First-principles data

Task: estimate the harmonic transition-state theory on r2SCAN+rVV10//rev-vdW-DF2 result for the reaction Ni(CH3CH(CH2)CH3)Cl* → Ni(CH3C(CH2)CH3)Cl* + H* on Al/Ni-terminated NiAl(110) (remark: the same calculation in rev-vdW-DF2 missed its lab check on barriers; the barrier may be too low, as DFT didn't follow the whole path).
Answer: log10 k_f(200 °C) in s⁻¹ 9.2, log10 k_f(300 °C) in s⁻¹ 9.9, log10 k_f(400 °C) in s⁻¹ 10.4 and log10 of the reverse reaction rate per site in s⁻¹ at unit coverages and 300 °C 5.4

Q: What does harmonic transition-state theory on rev-vdW-DF2 give for the reaction Mo((CH3)3CNH)((CH3)3CN)(NH2)* → Mo((CH3)3CN)2(NH2)* + H* on Mo/N-terminated β-Mo2N(001) (remark: this method missed its lab check on barriers; the program warned about an electronic state; the barrier may be too low, as DFT didn't follow the whole path)?
A: The log10 k_f(200 °C) in s⁻¹ is 7.4, the log10 k_f(300 °C) in s⁻¹ is 8.5, the log10 k_f(400 °C) in s⁻¹ is 9.4 and the log10 of the reverse reaction rate per site in s⁻¹ at unit coverages and 300 °C is 3.8.

Q: What does harmonic transition-state theory on r2SCAN+rVV10//rev-vdW-DF2 give for the reaction Al(CH₃)₃* + CuI* → Al(CH₃)₃I* + Cu* on the Al-terminated θ-CuAl₂(001) surface (remark: the same calculation in rev-vdW-DF2 missed its lab check on barriers; only an estimate, as no saddle converged; further bonds break past the saddle)?
A: The log10(k_f/s⁻¹) at 200 °C, per site at unit coverages is 2.5, the log10(k_f/s⁻¹) at 300 °C, per site at unit coverages is 4.0 and the log10(k_f/s⁻¹) at 400 °C, per site at unit coverages is 5.1.

Task: estimate the harmonic transition-state theory on optB88-vdW//rev-vdW-DF2 result for the elementary step CH₃F* → CH₃* + F* on the Ru/Si-terminated (110) surface of RuSi in the CsCl structure type (remark: the same calculation in rev-vdW-DF2 missed its lab check on barriers).
Answer: log10 k_f(200 °C) in s⁻¹ 3.7, log10 k_f(300 °C) in s⁻¹ 5.3, log10 k_f(400 °C) in s⁻¹ 6.4, log10 of the reverse reaction rate per site in s⁻¹ at unit coverages and 300 °C -4.8 and log10 of the reactive sticking coefficient at 300 °C -7.0

Q: What does harmonic transition-state theory on optB88-vdW//rev-vdW-DF2 give for the reaction Al(N(CH3)2)F* → Al(N(CH3)2)* + F* on Al/Rh-terminated RhAl(110) (remark: the same calculation in rev-vdW-DF2 missed its lab check on barriers)?
A: The log10 k_f(200 °C) in s⁻¹ is 2.1, the log10 k_f(300 °C) in s⁻¹ is 4.2, the log10 k_f(400 °C) in s⁻¹ is 5.6 and the log10 of the reverse reaction rate per site in s⁻¹ at unit coverages and 300 °C is 11.5.

Task: estimate the harmonic transition-state theory on rev-vdW-DF2 result for the reaction CCHCHCHCHO* + O* → CCHCHCHCO* + OH* on Rh(211) (remark: this method missed its lab check on barriers).
Answer: log10(k_f/s⁻¹) at 200 °C, per site at unit coverages -1.4, log10(k_f/s⁻¹) at 300 °C, per site at unit coverages 1.1, log10(k_f/s⁻¹) at 400 °C, per site at unit coverages 2.9 and log10 of the reverse reaction rate per site in s⁻¹ at unit coverages and 300 °C -2.7

Q: What does harmonic transition-state theory on RPBE//rev-vdW-DF2 give for CCHCHCHCHC* dissociation to CCHCHCHCC* + H* at the (111) surface of iridium?
A: The log10 k_f(200 °C) in s⁻¹ is 1.8, the log10 k_f(300 °C) in s⁻¹ is 4.0, the log10 k_f(400 °C) in s⁻¹ is 5.5 and the log10 of the reverse reaction rate per site in s⁻¹ at unit coverages and 300 °C is 3.0.

Q: What does harmonic transition-state theory on optB88-vdW//rev-vdW-DF2 give for MoCl₄(a) → MoCl₃(a) + Cl(a) on the Mo(110) surface with a preadsorbed oxygen density of 6.2 atoms/nm² (slab cell with a surface area of 1.12 nm²) (remark: the same calculation in rev-vdW-DF2 missed its lab check on clean surfaces' barriers; the layer rearranges into a higher form than its reference, and a lower one may exist; it may split as it lands; may be too fast, as any rise to the separated fragments isn't counted)?
A: The log10 k_f(200 °C) in s⁻¹ is 8.2, the log10 k_f(300 °C) in s⁻¹ is 9.0 and the log10 k_f(400 °C) in s⁻¹ is 9.6.

Q: What does harmonic transition-state theory on RPBE//rev-vdW-DF2 give for CCCCC* formation from the C5* ring on Ru(0001) (ring-C5: a ring of bare carbon atoms)?
A: The log10 k_f(200 °C) in s⁻¹ is 9.4, the log10 k_f(300 °C) in s⁻¹ is 10.1, the log10 k_f(400 °C) in s⁻¹ is 10.6 and the base-10 logarithm of the reverse reaction rate constant in s⁻¹ at 300 °C is -4.2.

Task: estimate the harmonic transition-state theory on r2SCAN+rVV10//rev-vdW-DF2 result for the reaction Ti(NH2)F4* + H* → Ti(NH2)F3* + HF* on N/Ti-terminated TiN(100) (remark: the same calculation in rev-vdW-DF2 missed its lab check on barriers; a reactant or product has no intact minimum).
Answer: log10(k_f/s⁻¹) at 200 °C, per site at unit coverages -8.6, log10(k_f/s⁻¹) at 300 °C, per site at unit coverages -4.7 and log10(k_f/s⁻¹) at 400 °C, per site at unit coverages -2.0

Task: estimate the harmonic transition-state theory on RPBE//rev-vdW-DF2 result for the reaction Ta(C₂H₅)F₄* + H* → TaF₄* + C₂H₆* on Al-terminated Al₃Ta(110) (remark: a lower minimum lies just before the saddle).
Answer: log10(k_f/s⁻¹) at 200 °C, per site at unit coverages 11.0, log10(k_f/s⁻¹) at 300 °C, per site at unit coverages 11.4 and log10(k_f/s⁻¹) at 400 °C, per site at unit coverages 11.7

Q: What does harmonic transition-state theory on optB88-vdW//rev-vdW-DF2 give for CH₂OH* → CH₂* + OH* over the Si-terminated (011) facet of IrSi (b < a < c) (remark: the same calculation in rev-vdW-DF2 missed its lab check on barriers)?
A: The log10 k_f(200 °C) in s⁻¹ is 12.6, the log10 k_f(300 °C) in s⁻¹ is 12.7, the log10 k_f(400 °C) in s⁻¹ is 12.7 and the log10 of the reverse reaction rate per site in s⁻¹ at unit coverages and 300 °C is 0.2.